Calculated properties

formula, system, functional, remark, result
initially clean Si(100)-p(2×2) with buckled dimers after adsorption of 6.8 Cl atoms per nm², "reaction 1/2 Cl2(g) → Cl(surface), 1.18 nm² cell", rev-vdW-DF2//r²SCAN+rVV10, r2SCAN+rVV10 missed its lab check on metals, mean energy of reaction for building up this coverage from zero -2.62 eV; interval-averaged reaction energy (coverage from 5.1/nm² to the current coverage) -2.63 eV
"initially bare Al(111), after adsorbing 29.0 F per nm²", "reaction F(g) → F(surface), 0.83 nm² cell", r²SCAN+rVV10, "this method missed its lab check; a rebuilt layer, which a real surface needn't reach", mean energy of reaction for building up this coverage from zero -5.82 eV